| formula | space group | system | method | remark | result | measured |
|---|---|---|---|---|---|---|
| ScB<sub>3</sub>N<sub>4</sub> | Imm2 | 3 GPa | GFN1-xTB (tight binding) | doubtful: it relaxed to a cell whose proportions differ from the given one's by over 8% | directional harmonic mean hole mass ⟨1/m<sub>h</sub>*⟩⁻¹ 4.490 m_e | - |
| γ-indium monoselenide | R3m | +0.8% uniaxial deformation along [11-20] | PBE+D3(BJ) | - | a-axis length 4.038 angstrom; cell parameter along the c axis 24.85 angstrom; density ρ 5.473 g/cm³; average nearest-neighbor distance ⟨d<sub>NN</sub>⟩ 2.661 angstrom; minimum first-shell coordination distance d<sub>min</sub> of In 2.660 angstrom; longest In bond length in the first coordination shell 2.794 angstrom | unstrained InSe (rhombohedral, R3m): a = 4 Å (X-ray diffraction), density 5.59 g/cm³ |
| Rh2O3(II)-type indium oxide | - | - | HSE06+D3(BJ)-ATM | - | computed minimum direct band gap 2.479 eV | In2O3 (cubic, Ia-3): band gap 2.8 eV (direct) |
| Bi<sub>3</sub>SbTe<sub>6</sub> | - | two-dimensional structure | PBE | - | ionization energy 5.29 eV | - |
| In2TeS | Fmmm | -1% biaxial strain in the (001) plane | PBEsol | - | elastic strain energy 1.218 meV/atom; average in-plane stress (σ<sub>xx</sub> + σ<sub>yy</sub>)/2 (tensile > 0) -0.679 GPa | - |
| SnSi7 | P-43m | on the lattice of Si7Ge | LDA | - | modulus of rigidity (Hill average) 58.25 GPa; VRH Young's modulus 148.7 GPa; elastic constant C<sub>11</sub> 169.0 GPa; elastic constant C<sub>12</sub> 81.83 GPa; elastic constant C<sub>44</sub> 70.73 GPa; isotropic Poisson ratio (VRH) 0.277 | - |
| ordered SnPtS<sub>3.5</sub>Se<sub>0.5</sub> | Cm | +1.5% uniaxial deformation along [100] | SevenNet-l3i5+D3(BJ) (machine-learned potential) | - | elastic strain energy 0.403 meV/atom; uniaxial stress (tension positive) 0.385 GPa | - |
| ordered Zr<sub>0.25</sub>Ti<sub>1.75</sub>N | Amm2 | - | PBE | - | wavenumber of the lowest-lying optical phonon at the Brillouin zone centre (negative if imaginary) 70.07 cm^-1 | - |
| Ag5CuSn2 | Immm | +0.8% biaxial strain in the (010) plane | PBE | - | longest Sn bond length in the first coordination shell 3.642 angstrom; strain perpendicular to the (010) plane -0.855 % | - |
| strontium titanate | P6<sub>3</sub>/mmc | +1% uniaxial deformation along [1-100] | r2SCAN | - | a-axis length 5.612 angstrom; cell parameter along the c axis 13.71 angstrom; density ρ 4.922 g/cm³; average nearest-neighbor distance ⟨d<sub>NN</sub>⟩ 2.081 angstrom; minimum first-shell coordination distance d<sub>min</sub> of Sr 2.644 angstrom; longest Sr bond length in the first coordination shell 2.870 angstrom | unstrained SrTiO3 (Pm-3m): density 5.12 g/cm³ (293 K) |
| Fe<sub>2</sub>CoPd<sub>5</sub> | P4/mmm | ε<sub>biax</sub> = +1.5% in the (100) plane | WC | - | DOS within ~0.2 eV of E<sub>F</sub> 0.685 states/eV per atom; spin polarisation in the vicinity of the Fermi level -53.50 %; maximum local spin moment 3.164 μB | - |
| CuIn | R-3m | - | PET-MAD-S 1.6 (machine-learned potential) | - | formation energy from the elements 0.12 eV atom⁻¹ | - |